Simulation summary

With HSE06, we obtain for a pair made of F replacing O and F replacing O in zircon-type O4SiZr a binding energy of the complex (F_O^{+1} + F_O^{+1} → (F_O-F_O)^{+2}, positive = bound) of -0.25 eV.
With r2SCAN, we obtain for the 193Ir Mössbauer spectrum of Al3Hf3IrSi2 in P-62m a ΔE_Q(Ir) of -0.43 mm/s, an Ir-site V_zz of -2.76 ×10²¹ V/m² and an iridium electric field gradient (EFG) asymmetry parameter of 0.00.